Calculated properties

* TaRuAu [I4mm]: HSE06 theoretical minimum direct band gap 0.806 eV
* CaBi2O4 [C2/m], (110) surface, 13.3 Å film: LDA theoretical minimum direct band gap 1.996 eV
* KCO2H [Cmcm], (100) face, 8.8 Å thin film: HSE06 theoretical minimum direct band gap 6.299 eV
* Rb2PdH2 [I4/mmm], (001) face, 6.3 Å thin film: r2SCAN+rVV10+SOC theoretical minimum direct band gap 1.598 eV
* ordered Mg0.75Zn0.25O [Imm2]: HISS theoretical minimum direct band gap 5.533 eV
* CrSi2 [Fddd]: LAK theoretical minimum direct band gap 0.652 eV; vs experiment: CrSi2 (P6222): smallest direct gap = 0.67 eV (optical absorption)
* K2CdSbH [P21/m], (100) face, 14.1 Å thin film: HSEsol theoretical minimum direct band gap 1.283 eV
* Mg2Zn3S2Te3 [R3m], (11-20) face, 6.3 Å thin film: HSE06 theoretical minimum direct band gap 3.028 eV
* In2BP3 [I-4m2], (100) face, 3.7 Å thin film: sX-LDA theoretical minimum direct band gap 0.852 eV
* Sr2ScSbO6 [P21/c], (010) surface, 8.5 Å film: PBEsol theoretical minimum direct band gap 2.180 eV
* Ba4SbTe2Br [I4/mmm], (100) face, 3.4 Å thin film: HSE06 theoretical minimum direct band gap 1.413 eV
* KNaCd2Sb2 [P-3m1], (11-20) surface, 9.6 Å film: OFR2 theoretical minimum direct band gap 0.770 eV